First-principles data

HSE06 gives a pair made of Y replacing Zr and Ta replacing Zr in monoclinic ZrO₂ (charge +1, spin 1/2, about C1 symmetry, nucleus: Zr with 7 O at 2.03 to 2.34 Å, 2.17 Å from the atom with the most spin) (remark: the isotropic part is numerically unsure by about 3 MHz; the isotropic part lacks core polarization) a principal ⁹¹Zr hyperfine value (smallest in size) of 10.5 MHz, a principal ⁹¹Zr hyperfine value (middle in size) of 11.4 MHz and a principal ⁹¹Zr hyperfine value (largest in size) of 12.8 MHz.